Within harmonic transition-state theory on optB88-vdW//rev-vdW-DF2, the reaction Al(Cp)* → Al* + (Cp)* on Al/Ru-terminated RuAl(110) (remark: the same calculation in rev-vdW-DF2 missed its lab check on barriers; an adsorbate's ring lies on the surface, and has nearly left its metal) is found to have a log10 of the forward rate constant in s⁻¹ (200 °C) of 10.8, a log10 of the forward rate constant in s⁻¹ (300 °C) of 11.3 and a log10 of the forward rate constant in s⁻¹ (400 °C) of 11.7. Within HSE06 on r²SCAN geometries, a Ga atom (bonded to 4 O; 3.49 Å from the defect) at interstitial H (charge -1; as H on metal; nearest metals Ga at 1.5 Å, Ga at 2.6 Å, Ga at 3.4 Å, Ga at 3.4 Å and Ga at 3.5 Å) in amorphous Ga2O3 (remark: such values missed their lab check; a learned potential made the glass; usually not the lowest form at this charge) is found to have a quadrupole coupling C_Q of ⁷¹Ga of -22.9 MHz. Si–N bond scission by aqueous HF/HCl in the SiN_x model cluster Si(NH2)(OH)2-NH2 (3 additional explicit water molecules, 1 M preassociated etchant, alternative associative pathway, not the lowest path found) was studied in ωB97M-V/C-PCM//B3LYP-D4 (remark: this method missed its lab check; ωB97M-V's Si-N barriers are far below those from measured etch rates), where its Gibbs energy barrier at 25 °C (largest rise from the reactants or any minimum reached first) equals 47.2 kJ/mol. Within harmonic transition-state theory on rev-vdW-DF2, the reaction Co(CH2CHCH2)(CO)3* → Co(CH2CHCH)(CO)3* + H* on Si-terminated CoSi2(111) precovered with 2.7 N(CH3)2 per nm² (slab cell with a surface area of 1.49 nm²) (remark: this method missed its lab check on clean surfaces' barriers; may be too fast, as any rise to the separated fragments isn't counted) is found to have a log10 of the forward rate constant in s⁻¹ (200 °C) of 9.9, a log10 of the forward rate constant in s⁻¹ (300 °C) of 10.3 and a log10 of the forward rate constant in s⁻¹ (400 °C) of 10.5. Vacancy-assisted tungsten migration in titanium monosilicide (space group Pnma) (replacing titanium, paired with a titanium vacancy, with b < c < a) was studied in RPBE on r²SCAN geometries (remark: not checked against measurements), where its solute-vacancy binding energy (positive if they attract) equals 0.26 eV. O solute at the fcc Ir Σ3 (111)[1-10] STGB (coherent twin) (sitting substitutionally on Ir positions, solute excess counted as 1.3 solute atoms per nm²) was studied in r²SCAN + Landauer transport (remark: this method missed its lab check on pure metals' clean boundaries; may not be converged), where its specific resistance added to the clean boundary's equals 0.12 fΩ m², its specific resistance equals 0.218 fΩ m², its mean electron reflection probability equals 29.2 % and its Landauer conductance per area equals 1.339 ×10¹⁵ S/m². One impact of a neutral 15 eV Ar atom on monolayer hexagonal BN (h-BN), freestanding (incident along the normal, aimed at a point 0.1 Å from the highest B atom, on a line that passes 0.10 Å from B at the top and 1.38 Å from N at the top, slab at 0 K, at the moment of the greatest force on the projectile) was studied in r²SCAN molecular dynamics (remark: one trajectory, not a mean), where its force on the projectile equals 20.8 eV/Å, its distance from the projectile to the nearest B atom equals 1.54 Å, its depth of the projectile (below the host's highest atom, negative above it) equals -1.32 Å and its kinetic energy of the projectile equals 3.52 eV. A Zn atom (bonded to 4 O; 3.12 Å from the defect) at an O vacancy with one H 3.0 Å away (charge -1; as H on metal; the missing O was bonded to 1 In and 2 Zn; the metals nearest to the vacant site are In at 1.5 Å, Zn at 1.7 Å, Zn at 2.6 Å, Ga at 3.1 Å and Zn at 3.1 Å) in amorphous In-Ga-Zn oxide (In:Ga:Zn = 1:1:4) was studied in r²SCAN (remark: not checked against measurements; a learned potential made the glass; metals trap two of the electrons, and in HSE06 such forms are almost never as stable as charge +1; without the cell's charged background, about 0.2 eV higher per unit of positive charge; with the core hole its sign may differ), where its initial-state Zn 1s binding-energy shift (relative to its element's mean in the defect-free film) equals -0.20 eV and its initial-state Zn 1s binding-energy shift (relative to the same atom without the defect) equals -0.16 eV. GaN(10-10), with one OH on each top Ga and one H on each top N, after replacing 2.0 OH per nm² by Br (0.99 nm² cell) was studied in r²SCAN+rVV10, where its number of broken back bonds in the cell equals 0. Oxygen replacing carbon complexed with titanium replacing silicon (O_C–Ti_Si) in 4H-silicon carbide (4H polytype, charge -1, spin 1/2, on the hexagonal site of C and the quasi-cubic site of Si, about Cs symmetry, nucleus: C with 3 Si at 1.84 to 1.86 Å and 1 Ti at 2.30 Å, 2.3 Å from the atom with the most spin) was studied in r²SCAN on HSE06 geometries (remark: in a test radical the isotropic part was over 25% off the all-electron value), where its isotropic ¹³C hyperfine coupling a equals -8.12 MHz and its axial ¹³C hyperfine coupling b (A∥ = a + 2b) equals -0.56 MHz. Within HSE06, an O vacancy near the interface of Al2O3 on In-terminated InAs(001) (1.1 Å into the amorphous Al2O3 from interface 2, the lower cation-terminated (001) face of InAs against Al2O3, at a site bonded to 2 Al + 1 In) (remark: one site in one model; one charge is only metastable; not converged with the cell's size; a lower structure may be missing; this method missed its lab check; includes rebonding) is found to have a mass-weighted displacement ΔQ between the charge states (+2/0) of 21.6 amu^½ Å. the gas-phase oxidative addition Mo(EtCp)2 + NH3 → MoH(EtCp)2(NH2) was studied in transition-state theory with Eckart tunneling on PBE0-D3(BJ)//ωB97X-D3(BJ) (remark: the same calculation in ωB97M-V missed its lab check on rates; needs a change of spin, so may be far slower; another path, which needs no crossing of spins, may set the rate; may be far slower at low pressure), where its log10 of the rate constant in cm³ molecule⁻¹ s⁻¹ (100 °C, singlet path, high-pressure limit) equals -24.1, its log10 of the rate constant in cm³ molecule⁻¹ s⁻¹ (200 °C, singlet path, high-pressure limit) equals -22.2, its log10 of the rate constant in cm³ molecule⁻¹ s⁻¹ (300 °C, singlet path, high-pressure limit) equals -20.9 and its log10 of the rate constant in cm³ molecule⁻¹ s⁻¹ (400 °C, singlet path, high-pressure limit) equals -19.9. Within r²SCAN, an In atom (bonded to 6 O; 3.66 Å from the defect) at interstitial H (charge -1; as H on metal; nearest metals Zn at 1.7 Å, Zn at 1.8 Å, Zn at 2.8 Å, Zn at 3.0 Å and In at 3.0 Å) in amorphous indium gallium zinc oxide with an atomic ratio of In:Ga:Zn = 1:1:2 (remark: not checked against measurements; a learned potential made the glass; usually not the lowest form at this charge; without the cell's charged background, about 0.2 eV higher per unit of positive charge; with the core hole its sign may differ) is found to have an initial-state In 1s binding-energy shift (relative to its element's mean in the defect-free film) of 0.04 eV and an initial-state In 1s binding-energy shift (relative to the same atom without the defect) of 0.01 eV. Within RPBE//rev-vdW-DF2, the reaction 11/3 AlH3(N(CH3)3)(g) + 1/2 [NiCl2]2(g) → NiAl3(s) + 2/3 AlCl3(g) + 11/3 N(CH3)3(g) + 11/2 H2(g) (remark: this method missed its lab check, putting depositions too far uphill) is found to have an electronic reaction energy of -4.90 eV, a reaction free energy with each gas at 1 bar (200 °C) of -8.13 eV, a reaction free energy with each gas at 1 bar (300 °C) of -8.75 eV and a reaction free energy with each gas at 1 bar (400 °C) of -9.38 eV. the gas-phase dissociative ionization e⁻ + BMe2Ph → BMe2⁺ + Ph + 2 e⁻ was studied in B2GP-PLYP-D3(BJ)//ωB97X-D3(BJ) (remark: not checked against measurements), where its thermochemical threshold energy at 0 K equals 10.97 eV. the reaction NH3* + O* → NH2* + OH* on Sc/Si-terminated ScSi(010) (axes c < a < b) was studied in rev-vdW-DF2, where its N-H distance in the transition state (breaking bond) equals 1.40 Å, its H-O distance in the transition state (forming bond) equals 1.21 Å, its magnitude of the transition state's imaginary frequency (rigid slab) equals 1137 cm-1, its net Bader charge on the adsorbate in the transition state equals -1.37 e and its zero-point correction to the forward barrier equals -0.15 eV. Within r²SCAN, an O atom (bonded to 3 In and 1 Ga; 3.19 Å from the defect) at interstitial H (charge -1; as a hydroxyl; nearest metals Ga at 2.4 Å, In at 2.7 Å, Ga at 2.8 Å, Ga at 3.0 Å and Ga at 3.0 Å) in amorphous In-Ga-Zn oxide (In:Ga:Zn = 3:2:1) (remark: not checked against measurements; a learned potential made the glass; metals trap two of the electrons, and in HSE06 such forms are almost never as stable as charge +1; without the cell's charged background, about 0.2 eV higher per unit of positive charge; with the core hole its sign may differ) is found to have an initial-state O 1s binding-energy shift (relative to its element's mean in the defect-free film) of -0.02 eV and an initial-state O 1s binding-energy shift (relative to the same atom without the defect) of 0.18 eV. Within RPBE//rev-vdW-DF2, TiCl4* + SiCl3* → TiCl3* + SiCl4* on the Si/Ti-terminated C54-TiSi2(131) surface, Miller indices referred to axes a < b < c (remark: further bonds break past the saddle) is found to have an activation barrier from the separately adsorbed reactants of 1.42 eV. Gold replacing zinc (Au_Zn) in wurtzite zinc oxide (defect charge +1, Au in a relaxed off-site position, scattering by free carriers excluded, 1e20 defects per cm³) was studied in HSE06 (partly with r²SCAN force constants) + T-matrix and Boltzmann transport (remark: the same calculation in r2SCAN missed its lab check on dopants that give free carriers; the defect's scattering is probably a little low; the longest shear waves are probably too slow), where its mean phonon-defect scattering rate (0.5 THz) equals 0.074 ns⁻¹ and its mean phonon-defect scattering rate (1 THz) equals 1.6 ns⁻¹. Carbon replacing silicon complexed with hafnium replacing silicon (C_Si–Hf_Si) in quartz (silica) (space group P3_221) (charge +1, spin 1/2, about C1 symmetry, nucleus: O with 1 C at 1.30 Å and 1 Si at 1.69 Å, 2.74 Å from the atom with the most spin) was studied in r²SCAN on HSE06 geometries, where its quadrupole coupling eQVzz/h of ¹⁷O equals -8.81 MHz and its net spin on the atom (in its Voronoi cell) equals 0.014 electrons. An H atom (neighbours Ga at 1.55 Å (which has 3 O), In at 2.03 Å (5 O); nearest O at 2.52 and 2.58 Å; H at 2.03 Å) at an O vacancy holding two H (charge 0; as two H on metals; the missing O was bonded to 1 In, 2 Ga and 1 Zn; nearest metals Ga at 2.0 Å, Ga at 2.2 Å, In at 2.3 Å, Zn at 2.8 Å and Ga at 3.4 Å) in amorphous indium gallium zinc oxide with an atomic ratio of In:Ga:Zn = 2:3:1 was studied in r²SCAN (remark: such values missed their lab check, which had only other elements; a learned potential made the glass), where its quadrupole coupling C_Q of ²H equals 0.089 MHz and its field-gradient asymmetry η equals 0.20. Interstitial silver (Ag_i) in calcium fluoride (space group Fm-3m) (Δμi = 0 for all elements, relative to the elemental phases) was studied in r²SCAN with HSE06 band edges (remark: a lower state may be missing; not checked against measurements), where its formation energy with Fermi level in mid gap equals 3.08 eV and its most stable charge with Fermi level in mid gap equals 1 e. Within RPBE on r²SCAN geometries, vacancy-assisted molybdenum migration in tungsten (space group Pm-3n) (W-site substitutional–vacancy pair, vacancy also on the W site) (remark: not checked against measurements) is found to have a migration barrier (along [100]) of 2.73 eV, a upper bound on the migration barrier (in all three dimensions) of 2.81 eV, a top of the highest hop in which the guest moves (above the lowest guest-vacancy pair) of 1.73 eV and a solute-vacancy binding energy (positive if they attract) of 0.00 eV. Within r²SCAN, interstitial chlorine near the interface between amorphous HfO2 and the underlying amorphous InGaZn4O7 (3.2 Å into the amorphous InGaZn4O7 from interface 2, bonded to 3 Hf + 1 In + 1 Zn at charge +3, bonded to 2 Zn at charge -1) (remark: one site in one model; not converged with the cell's size; the same calculation in HSE06 missed its lab check) is found to have an effective correlation energy U (charge 0) of 0.17 eV. Within RPBE on r²SCAN geometries, the recoil ejection of HCl from the surface of initially bare monoclinic HfO2(-111), then modified (added HCl: 10.7 per nm²) (kick along the outward normal to the group HCl as a whole, which has no covalent bonds to the surface and whose Cl lies 2.95 Å below the highest atom, 1.31 nm² cell at 0 K) (remark: not checked against measurements) is found to have a frozen-atom removal energy (to take neutral HCl far away with every atom frozen) of 0.09 eV. Within dielectric-dependent range-separated hybrid r²SCAN, OH on As's site in free-standing monolayer arsenene (buckled honeycomb) (remark: such values missed their lab check) is found to have a transition level above valence band (+1/0) of 0.17 eV, a transition level below conduction band (+1/0) of 2.91 eV, a transition level relative to the vacuum level (+1/0) of -6.12 eV, a transition level above valence band (0/-1) of 2.25 eV, a transition level below conduction band (0/-1) of 0.83 eV and a transition level relative to the vacuum level (0/-1) of -4.05 eV. Within HSE06 + a hydrogenic model with r²SCAN's band mass, interstitial lithium (Li_i) in Aurivillius-phase strontium bismuth tantalate (space group Cmc2_1) (remark: a lower state may be missing; the host's gap is unsure; this method missed its lab check) is found to have a transition level above valence band (+1/0) of 3.76 eV and a transition level below conduction band (+1/0) of 0.00 eV. One impact of a neutral 25 eV Xe atom on Cl-modified Si(100) (10.2 Cl nm⁻² added to the bare p(2×2) buckled-dimer reconstruction) (perpendicular incidence, target point 0.1 Å from the highest Si, line 1.85 Å from Cl lying 1.0 Å above the top and 0.10 Å from Si lying at the top, substrate at 0 K, depth zero at the host's highest atom and negative above it) was studied in r²SCAN molecular dynamics (remark: one trajectory, not a mean), where its kinetic energy of the projectile (at 69.9 fs) equals 1.92 eV, its kinetic energy of the projectile (at 111.8 fs) equals 0.24 eV, its kinetic energy of the projectile (at 195.8 fs) equals 0.11 eV, its kinetic energy of the projectile (at 279.8 fs) equals 0.31 eV, its kinetic energy of the projectile (at 405.8 fs) equals 1.39 eV and its kinetic energy of the projectile (at 489.8 fs) equals 1.45 eV. Interstitial argon (Ar_i) in Al7BN8 (space group Cm) (ordered structure, atoms exchanged with the bulk elements) was studied in HSE06 (remark: a lower state may be missing; not checked against measurements), where its formation energy with Fermi level in mid gap equals 7.96 eV, its most stable charge with Fermi level in mid gap equals 0.00 e, its formation energy with Fermi level at valence band top (charge +4) equals 1.98 eV, its formation energy with Fermi level at valence band top (charge 0) equals 7.96 eV, its formation energy with Fermi level at valence band top (charge -1) equals 11.79 eV and its formation energy with Fermi level at valence band top (charge -2) equals 15.77 eV. Within optB88-vdW//rev-vdW-DF2, the elementary step HCHO* → CH2* + O* on the Rh(111) surface precovered by 2.5 Me-amd nm⁻² (1.57 nm² cell, Me-amd: N,N'-dimethylacetamidinate) (remark: not checked against measurements) is found to have a reaction energy (each species adsorbed separately) of -0.12 eV. Within r²SCAN on r²SCAN+rVV10 geometries, an N atom (bonded to 2 C and Si, and to Cu of the surface) of intact adsorbed SiMe3(NMe2) on bare Cu(100) (coverage 0.99 per nm²) (remark: the hole is probably overscreened in this small cell) is found to have a Bader charge of N (with the core hole, counting its charge) of -1.29 e and an adsorbate's gain of Bader electrons with the core hole (which overstates the charge transfer) of 0.36. The recoil ejection of H from the surface of initially clean Mo(110) with 1.2 H atoms added per nm² (outermost surface H, 3-fold coordinated to Mo, one run after a 3.258 eV kick straight out along the normal, lateral cell area 0.84 nm², 0 K) was studied in r²SCAN molecular dynamics, where its force pulling the H back (at 2.21 fs) equals 1.62 eV/Å, its force pulling the H back (at 4.76 fs) equals 1.91 eV/Å, its force pulling the H back (at 7.48 fs) equals 1.68 eV/Å, its force pulling the H back (at 12.16 fs) equals 0.65 eV/Å and its force pulling the H back (at 18.98 fs) equals 0.27 eV/Å.